AgTi4S8 (space group No. 166) was studied in r2SCAN, where its n(Ag 4d) per atom summed over filled states equals 9.8, its occupied Ag 4d band center relative to the Fermi level equals -3.78 eV, its n(Ti 3d) per atom summed over filled states equals 2.6, its n(S 3p) per atom summed over filled states equals 4.6 and its occupied S 3p band center relative to the Fermi level equals -3.57 eV.
CaBiSe2F (space group No. 129) was studied in r2SCAN+rVV10 shifted to the HSE06 gap, where its computed offset of the absorption onset above the band gap equals 0.02 eV, its direct absorption edge (α = 10 μm⁻¹) equals 1.40 eV and its ideal solar cell efficiency η (thickness L = 0.5 μm, direct absorption) equals 30.7 %.
Within r2SCAN, Rh2CrGe (space group No. 225) is found to have a n(Ge 4p) per atom summed over filled states of 2.8 and an occupied Ge 4p band center relative to the Fermi level of -4.77 eV.
Within r2SCAN, Ag3Bi (space group No. 194) is found to have an interband imaginary permittivity ε″ at 0.5 eV of 64, an interband imaginary permittivity ε″ at 0.75 eV of 55, an interband imaginary permittivity ε″ at 1 eV of 57, an interband imaginary permittivity ε″ at 1.25 eV of 40, an interband imaginary permittivity ε″ at 1.5 eV of 24 and an interband imaginary permittivity ε″ at 2 eV of 19.